Simulation summary

Calculations on cubic Mg₂CdWTe₆ (Fm3̄m, No. 225) with DFT (PBE) (remark: doubtful: it includes the strain energy of another functional's geometry) yield an enthalpy of formation of 0.40 eV per atom.